[r²SCAN+rVV10] zinc and germanium co-doped zinc blende GaN, 4.17 at.% Zn and 4.17 at.% Ge on the cation sublattice, fully relaxed Ga44Zn2Ge2N48 supercell, one special quasi-random structure: effective coordination number (ECN) of N = 4.0, mean bond length of nitrogen atoms = 1.942 Å
[r²SCAN+rVV10] layered hexagonal (held flat) AlN with Mg on 25% of the cation sites and Zr on 25% of the cation sites, with the dopants filling whole columns along c, relaxed lattice, Al24Mg12Zr12N48 simulation cell: effective coordination number (ECN) of N = 4.3, mean bond length of nitrogen atoms = 2.028 Å
[r²SCAN+rVV10] rock salt AlN with Li on 8.33% of the cation sites and V on 8.33% of the cation sites, stress-free, one quasi-random Al40Li4V4N48 cell: effective coordination number (ECN) of N = 5.8, mean bond length of nitrogen atoms = 2.015 Å